Simulation summary

At the DFT (r2SCAN) level, grain-boundary diffusion of Ta along the (10-12)[1-210] symmetric tilt boundary of hcp Ru (remark: this method missed its lab check) shows an activation energy including any defect formation (along [1-210]) of 3.93 eV, an activation energy including any defect formation (along [10-1-1]) of 4.48 eV, an activation energy in the easiest direction minus the bulk's of -1.16 eV and an activation energy in the easiest direction minus the bulk's, plus the segregation energy of -1.67 eV.

According to RPBE, P diffusion in fcc Ir along the Σ3 (111) symmetric tilt grain boundary with tilt axis [1-10] (remark: the same calculation in r2SCAN missed its lab check) has an activation energy including any defect formation (along [1-10]) of 1.81 eV, an activation energy including any defect formation (along [11-2]) of 1.81 eV, an activation energy in the easiest direction minus the bulk's of -0.25 eV and an activation energy in the easiest direction minus the bulk's, plus the segregation energy of -0.43 eV.

According to RPBE, H migration in bulk fcc Cu (remark: the same calculation in r2SCAN missed its lab check) has an activation energy including any defect formation of 0.31 eV.

At the DFT-PBEsol level, As diffusion along the Σ11 (113)[1-10] symmetric tilt grain boundary in fcc Rh (remark: the same calculation in r2SCAN missed its lab check) shows an activation energy including any defect formation (along [1-10]) of 2.66 eV, an activation energy including any defect formation (along [33-2]) of 3.08 eV, an activation energy in the easiest direction minus the bulk's of -0.46 eV and an activation energy in the easiest direction minus the bulk's, plus the segregation energy of -0.96 eV.

At the DFT (r2SCAN) level, W diffusion along the Σ3(111)[1-10] symmetric tilt GB in bcc Mo (remark: this method missed its lab check) shows an activation energy including any defect formation (along [1-10]) of 2.50 eV, an activation energy including any defect formation (along [11-2]) of 2.51 eV, an activation energy in the easiest direction minus the bulk's of -2.21 eV and an activation energy in the easiest direction minus the bulk's, plus the segregation energy of -2.20 eV.